First-principles data

According to r2SCAN+rVV10//rev-vdW-DF2, CH3Cl on the Ni/Si-terminated NiSi(010) surface (b < a < c setting) (remark: the same calculation in rev-vdW-DF2 missed its lab check on binding energies) has a harmonic free energy of adsorption at 10 Pa (200 °C) of 0.62 eV, a harmonic free energy of adsorption at 10 Pa (300 °C) of 0.83 eV and a harmonic free energy of adsorption at 10 Pa (400 °C) of 1.03 eV.